DFT results

We ran RPBE on a single Cr adatom on Ni(111) and found that its nearest-neighbour distance to Ni at the preferred adsorption site is 2.47 Å, its adatom z coordinate at its ground-state site, with the clean surface's topmost atom at z = 0 is 1.99 Å, its QTAIM (Bader) charge at the minimum-energy site is 0.56 e, its absolute value of the Hirshfeld-projected spin moment on the adatom, most stable site is 4.26 μB and its ΔE_hcp-fcc is 0.009 eV.